rev-vdW-DF2 gives Al(CH₃)₃ on Al-terminated γ-TiAl(110) (remark: some starts fell apart, so it may be short-lived) a shortest Al-Al bond length at the adsorbate/surface interface of 2.67 Å, a shortest Al–Ti bond length between adsorbate and surface of 2.90 Å, a shortest C–Al bond length between adsorbate and surface of 2.25 Å and a maximum Al-C bond length within the adsorbate of 2.18 Å.

transition-state theory on optB88-vdW//r²SCAN+rVV10 predicts that the reaction [C6H13S]* + HfCl4 → Cl* + [C6H13S]HfCl3 at a full inhibitor layer of hexanethiol (bound by HexSH → C6H13S* + ½ H2; 5.7 per nm²) on bare Ru(0001) (1.57 nm² cell, gas at 10 Pa) (remark: not checked against measurements; from a constrained structure, not a true saddle; the separated products may be too high; the top may be a constrained point on the way into the layer; with estimated vibrations) has a log10(r_net / s⁻¹) per site at 150 °C, competing reactions neglected of -31.7, a log10(r_net / s⁻¹) per site at 250 °C, competing reactions neglected of -25.8 and a log10(r_net / s⁻¹) per site at 350 °C, competing reactions neglected of -21.7.

B3LYP-D4/C-PCM gives the cleavage of the Si–N bond in the silicon nitride model cluster Si(NHSiH₃)₃-NH₂ by aqueous HF₂⁻ in the presence of NH₄⁺ (3 further explicit waters, etchant at 1 mol/L, its parts already together, associative path) (remark: this method missed its lab check; ωB97M-V's Si-N barriers are far below those from measured etch rates) a rise in G at 25 °C evaluated between the same two points as the ωB97M-V barrier of 37.8 kJ mol⁻¹.

GGA-PBEsol gives wurtzite AlN co-doped with Sr (12.5% of cation sites) and Ti (12.5% of cation sites) (stress-free, one quasi-random Al36Sr6Ti6N48 cell) a basal-plane static dielectric constant at fixed strain of 11.01 and a static dielectric constant along c at fixed strain of 12.81.

ωB97M-V//ωB97X-D3(BJ) gives the gas-phase dissociative electron attachment e⁻ + Ga(hfac) → Ga⁻ + hfac (hfac: hexafluoroacetylacetonato) (remark: not checked against measurements; an atom's spin-orbit lowering may be too small) a minimum energy thermochemically required for the reaction at 0 K of 4.40 eV.

r²SCAN-D4//ωB97X-D3(BJ) gives the gas-phase reaction Ru(C2H5)Cp(CO) + Si(OOH)(OSiH3)3 → RuH(OOSi(OSiH3)3)(C2H5)Cp(CO) (second reactant: a molecular model of a hydroperoxide; surface modeled: silica) (remark: not checked against measurements; a species has a lower, rearranged form) a Δ_rH(298 K) of -25.9 kJ mol⁻¹.

LAK + defect scattering theory predicts that off-center N on W's site in WSi2 (I4/mmm) (remark: not checked against measurements; only the initial slope, as a whole at.% may add far less) has a direction-averaged residual resistivity per atomic percent in the dilute limit of 98.1 μΩ cm per at.%.

r²SCAN+rVV10 on rev-vdW-DF2 geometries predicts that Sn adatom on a free-standing 1H-TaS₂ monolayer with a V_S2 column vacancy (top and bottom S of the same column missing) (remark: not checked against measurements; noisy, as this method makes the sheet falsely magnetic) has an E_b for penetration through the sheet, from the landing site of 2.00 eV.

HSE06-D3(BJ)//r²SCAN+rVV10 predicts that the etch step (*O)3Si(OH) + HF(g) + HF(g) → (*O)3SiF + HF(g) + H2O(g) (HF replacing OH, with a second HF as the proton's relay) on α-quartz SiO2(10-10) with 7.6 vicinal silanols per nm² (1.31 nm² cell) has a computed E_g of the thin slab before reaction, surface states included of 7.54 eV, a slab HOMO energy vs. vacuum before the reaction step of -9.41 eV, an E_LUMO − E_vac of the slab before reaction of -1.87 eV, a computed post-step slab gap (thin slab, incl. surface states, free of gaseous products) of 7.42 eV, a highest occupied energy level of the slab relative to vacuum after the reaction step and removal of any gaseous product of -9.28 eV and a slab LUMO energy vs. vacuum after reaction, with any gas-phase product removed of -1.86 eV.

ωB97X-D3(BJ) gives gaseous RhCl2⁻ (triplet, anion of: rhodium dichloride) a zero-point energy of 0.047 eV.

r²SCAN gives a Zn atom (bonded to 4 O; 3.89 Å from the defect) at interstitial H (charge -1; as H on metal; nearest metals Ga at 1.6 Å, Zn at 2.1 Å, Ga at 2.6 Å, Zn at 2.7 Å and Ga at 3.1 Å) in amorphous In-Ga-Zn oxide (In:Ga:Zn = 1:1:2) (remark: such values missed their lab check; a learned potential made the glass; usually not the lowest form at this charge) a ⁶⁷Zn quadrupolar coupling constant C_Q of 24.6 MHz and a η_Q of 0.45.

r²SCAN+rVV10 gives GaEt3 adsorbed on bare bixbyite In2O3(111) (coverage 0.56 per nm², intact) a shortest bond from adsorbate Ga to surface O of 2.01 Å, a largest change in d(Ga–C) from the free to the adsorbed molecule of 0.103 Å and a largest change in d(C–H) from the free to the adsorbed molecule of 0.013 Å.

RPBE//rev-vdW-DF2 gives (CH₃)₃CN(ads) on tetragonal MoSi₂(112), Si termination (1.24 nm² cell) (remark: not checked against measurements) an adlayer formation energy per adsorbate at 0.8 nm⁻², from CH₄(g), NH₃(g) and H₂(g) of 3.59 eV, an adlayer formation energy per adsorbate at 1.6 nm⁻², from CH₄(g), NH₃(g) and H₂(g) of 3.69 eV, an adlayer formation energy per adsorbate at 2.4 nm⁻², from CH₄(g), NH₃(g) and H₂(g) of 3.96 eV, an adlayer formation energy per adsorbate at 3.2 nm⁻², from CH₄(g), NH₃(g) and H₂(g) of 4.26 eV and an adlayer formation energy per adsorbate at 4.0 nm⁻², from CH₄(g), NH₃(g) and H₂(g) of 4.68 eV.

HSE predicts that a K atom occupying a Mo lattice site in molybdenite (moly disulfide) (P6₃/mmc) has a highest thermodynamically stable charge state of 0.00 e.

optB88-vdW//rev-vdW-DF2 predicts that the reaction MoO2(acac)2(g) + 7/4 CO(g) → Mo(s) + 7/4 CH3CHCHC(CH3)O(g) + 3 CO2(g) (acac: acetylacetonate) (remark: this method missed its lab check, putting depositions too far uphill) has an electronic energy change of the reaction, ΔE of 0.66 eV, a Gibbs free energy of reaction at 200 °C and 1 bar partial pressure of each gas of -0.81 eV, a Gibbs free energy of reaction at 300 °C and 1 bar partial pressure of each gas of -1.11 eV and a Gibbs free energy of reaction at 400 °C and 1 bar partial pressure of each gas of -1.41 eV.

r²SCAN+rVV10 predicts that the reaction Si-O + H2O → Si-OH + H-O of one molecule with one Si-O bond in amorphous Si₄₄O₆₆ (SiOₓ, x = 1.5) (mean over 3 typical bonds) (remark: barely checked against measurements; the glass is a bond-switching model; probably about 0.2 eV too low, to judge by coupled cluster on molecules; at some sites the attacked bond doesn't fully break; at some sites a higher saddle may lie on the way) has a reaction barrier measured from the free molecule and the empty glass of 1.34 eV and a ΔE‡ relative to the molecule's lowest minimum beside the bond of 1.72 eV.

optB88-vdW//rev-vdW-DF2 predicts that SiI₂OH* → SiIOH* + I* on the Si-terminated Mo₃Si(110) surface (remark: not checked against measurements) has a surface reaction energy ΔE, each adsorbate in its own cell of 0.12 eV.

binary-encounter-Bethe (BEB) theory on Hartree-Fock orbitals with an ωB97M-V threshold predicts that gaseous CuCl(CO) (name: carbonylchlorocopper) (remark: not checked against measurements; Hartree-Fock's electronic state may differ from DFT's) has a Maxwellian electron-impact ionization rate coefficient at T_e = 2 eV of 2.4e-16 m³/s, a Maxwellian electron-impact ionization rate coefficient at T_e = 3 eV of 1.9e-15 m³/s, a Maxwellian electron-impact ionization rate coefficient at T_e = 5 eV of 1.1e-14 m³/s and a Maxwellian electron-impact ionization rate coefficient at T_e = 10 eV of 5.7e-14 m³/s.

LAK on r²SCAN geometries predicts that an O atom (bonded to 2 In and 1 Zn; 3.10 Å from the defect) at an O vacancy holding one H (charge +1; as H on metal; the missing O was bonded to 1 In, 1 Ga and 2 Zn; nearest metals Ga at 1.8 Å, Zn at 2.0 Å, In at 2.1 Å, Zn at 2.7 Å and Zn at 3.0 Å) in amorphous In-Ga-Zn-O (In:Ga:Zn = 5:1:6) (remark: such values missed their lab check; a learned potential made the glass) has a ¹⁷O quadrupole coupling constant (C_Q) of 4.42 MHz.

scalar-relativistic r²SCAN predicts that the germanium–lead neutral-atom pair in isolation (lowest electronic state found) has an ε_HOMO(R = 1.4 Å) of -6.25 eV, an ε_HOMO(R = 1.5 Å) of -6.06 eV, an ε_HOMO(R = 1.6 Å) of -5.89 eV, an ε_HOMO(R = 1.8 Å) of -5.57 eV, an ε_HOMO(R = 2 Å) of -5.19 eV and an ε_HOMO(R = 2.2 Å) of -4.86 eV.

B2GP-PLYP-D3(BJ)//ωB97X-D3(BJ) gives the gas-phase dissociative ionization e⁻ + GaMe3(OMe2) → GaMe2(OMe2)⁺ + CH3 + 2 e⁻ (remark: not checked against measurements) a minimum energy thermochemically required for the reaction at 0 K of 8.09 eV.

r²SCAN+rVV10 gives the reaction Si-OH + H2 → Si-H + H2O of one molecule with one Si-OH bond in SiO₂ (amorphous, Si:OH = 6:1, model formula Si₃₆O₇₅H₆) (at one 1.62 Å bond picked as typical, with the attacked Si bonded to 4 O, and the leaving O to 1 H and 1 Si at an angle of 116° to the bond) (remark: the glass is a bond-switching model) a zero-point energy correction to the pre-reaction complex energy (relative to the free gas and the empty glass) of 0.11 eV, a ZPE correction to the barrier measured from the separated reactants (free gas and empty glass) of 0.14 eV and a ZPE-corrected minus uncorrected reaction energy (relative to the free gas and the empty glass, by-product released to the gas phase) of 0.16 eV.

rev-vdW-DF2 predicts that the transition state for diffusion of N into the Si-terminated IrSi(011) surface (axes b < a < c, 1.3 N atoms/nm², between its most stable site up to 2.15 Å deep and that 2.15 to 4.3 Å deep) (remark: a whole plane shifted sideways, so it may depend on the slab's size) has a maximum atomic displacement d_max in the host of 0.87 Å and a host deformation energy of 2.13 eV.

r²SCAN with HSE06 band edges predicts that B on Ti's site in cubic SrTiO3 (Pm-3m) (remark: this method missed its lab check) has a highest thermodynamically stable charge state of 3 e and a minimum stable charge state of -1 e.

ωB97X-D3(BJ) gives gaseous TeMe(vinyl) (name: methyl(vinyl)tellurium) a Hirshfeld partial charge on tellurium of 0.11 e, a Hirshfeld (stockholder) charge of the coordinated methyl group of -0.02 e and a Hirshfeld charge on the vinyl group of -0.10 e.

optB88-vdW//rev-vdW-DF2 gives the reaction Al(CH3CH(CH2)CH3)(EtCp)* → Al(CH3CH(CH2)CH3)* + (EtCp)* on Al/Ni-terminated NiAl(110) (remark: this method puts whole depositions too far uphill) a surface reaction energy ΔE, each adsorbate in its own cell of 0.18 eV.

RPA@PBEsol//r²SCAN+rVV10 gives NH₃ on Cl- and NH-terminated β-Si₃N₄(0001) (6.0 and 6.0 per nm², respectively) (coverage 0.67 per nm², intact) (remark: not checked against measurements) a binding energy to the surface (negative if bound) of -0.14 eV.

HSE gives a single F-for-O substitution in an amorphous oxide with cation composition In:Ga:Zn = 1:2:1 (at an O site originally bonded to Ga at 1.88 Å, Ga at 1.93 Å, Ga at 1.98 Å, Fermi level at the conduction band minimum, against ½F2 and ½O2) (remark: a learned potential made the glass; not checked against measurements; one site in one model; includes a lasting rearrangement of the glass) a charged-state formation energy (q = -1) of 1.20 eV.

rev-vdW-DF2//r²SCAN+rVV10 gives the reaction GeH3CH3(g) → GeH2CH3* + H* (dissociative adsorption) at the two atoms of one dimer (bare Si and bare Si) on adsorbate-free Si(001)-(2×1) (2.36 nm² cell) (remark: not checked against measurements) an adsorption energy before reaction, E(adsorbed) − E(separated) of -0.57 eV and a product energy referenced to the separated reactants of -2.26 eV.

harmonic transition-state theory on optB88-vdW//rev-vdW-DF2 predicts that the reaction Ru(chd)(CO)2* → Ru(CO)2* + chd* on Ru/Si-terminated CsCl-type RuSi(110) (chd: 1,3-cyclohexadiene) (remark: the same calculation in rev-vdW-DF2 missed its lab check on barriers) has a log₁₀ of the forward rate constant k_f (s⁻¹) at 200 °C of -1.2, a log₁₀ of the forward rate constant k_f (s⁻¹) at 300 °C of 1.3, a log₁₀ of the forward rate constant k_f (s⁻¹) at 400 °C of 3.0 and a 300 °C reverse rate constant per site at unit coverages, log10(k/s⁻¹) of 2.9.

r²SCAN gives an O atom (neighbours Zn at 1.94 Å (which has 3 O), In at 2.07 Å (6 O), In at 2.10 Å (5 O); 2.61 Å from the defect) at interstitial H (charge -1; as H on metal; nearest metals Zn at 1.8 Å, In at 1.9 Å, Zn at 2.5 Å, Ga at 2.8 Å and In at 3.1 Å) in low-density a-InGaZnO₄ model with ρ = 5.53 g·cm⁻³ (remark: not checked against measurements; a learned potential made the glass; usually not the lowest form at this charge; without the cell's charged background, about 0.2 eV higher per unit of positive charge; with the core hole its sign may differ) an initial-state chemical shift of the O 1s binding energy from its mean in the defect-free film of -0.57 eV and an initial-state oxygen 1s core-electron binding energy minus that of the same atom without the defect of -0.57 eV.

HSE gives an N vacancy near the interface of Al2O3 on GaN(0001) (3.5 Å into the GaN from interface 2, the N face, (000-1), of GaN against Al2O3, at a site bonded to 4 Ga) (remark: one site in one model) a total spin magnetic moment (q = +2) of 1 μB, a d_min(Ga–Ga) across the vacancy, q = +2 of 3.44 Å and a max. Hirshfeld spin per atom (Ga, q = +2) of 0.17 μB.